Computed values

Within DFT-PBEsol, diffusion of the pair of substitutional Co and a vacancy on Rh sites along the Σ3 (111)[1-10] symmetric tilt grain boundary in CsCl-type RhAl (remark: not checked against measurements) is found to have a segregation energy of the defect from the RhAl lattice interior (negative = trapped at the boundary) of -0.21 eV.